Calculated properties

Q: What does r²SCAN give for PdCu$_{14}$Zn in Amm2?
A: The nearest neighbours (Cu–Cu) is 2.51 Å and the nearest neighbours (Pd–Zn) is 2.54 Å.

Q: What does r2SCAN+rVV10 give for AuCl in P42/ncm?
A: The nearest neighbours (Au–Cl) is 2.33 Å.

Task: estimate the r²SCAN result for Zr$_8$Fe$_2$Rh in C2/m.
Answer: nearest neighbours (Zr–Fe) 2.32 Å and nearest neighbours (Zr–Rh) 2.77 Å

Q: What does r²SCAN give for CoRuP in P4/nmm?
A: The nearest neighbours (Co–P) is 2.23 Å and the nearest neighbours (Ru–P) is 2.25 Å.

Q: What does r²SCAN give for Ca$_3$PdN in Pm$\bar{3}$m?
A: The nearest neighbours (Ca–N) is 2.39 Å and the nearest neighbours (Ca–Pd) is 3.38 Å.

Task: estimate the r2SCAN+rVV10 result for SbCl$_3$F$_6$ in Cmce.
Answer: nearest neighbours (Sb–F) 1.88 Å and nearest neighbours (Cl–Cl) 1.99 Å

Q: What does r²SCAN give for V$_2$O$_2$(CN$_2$) in P$\bar{3}$m1?
A: The nearest neighbours (C–N) is 1.22 Å and the nearest neighbours (V–O) is 1.97 Å.

Q: What does r2SCAN+rVV10 give for C$_{14}$H$_{26}$N$_2$O$_{10}$ in P1?
A: The nearest neighbours (H–O) is 0.98 Å, the nearest neighbours (H–N) is 1.05 Å, the nearest neighbours (C–H) is 1.08 Å and the nearest neighbours (C–O) is 1.22 Å.

Q: What does r2SCAN+U give for SrMn$_3$(BO$_3$)$_4$ in C2?
A: The nearest neighbours (B–O) is 1.35 Å, the nearest neighbours (Mn–O) is 1.86 Å and the nearest neighbours (Sr–O) is 2.46 Å.

Task: estimate the r²SCAN result for Pd$_6$Pt$_5$In in Cmmm.
Answer: nearest neighbours (Pd–Pt) 2.77 Å, nearest neighbours (Pt–Pt) 2.78 Å and nearest neighbours (Pd–In) 2.79 Å

Task: estimate the r²SCAN result for RbCuTiSeS$_2$ in P2$_1$/m.
Answer: nearest neighbours (Cu–S) 2.25 Å, nearest neighbours (Ti–S) 2.36 Å, nearest neighbours (Ti–Se) 2.62 Å and nearest neighbours (Rb–S) 3.35 Å

Task: estimate the r²SCAN result for MnNiP2 in Pmn21.
Answer: nearest neighbours (Mn–P) 2.26 Å and nearest neighbours (Ni–P) 2.27 Å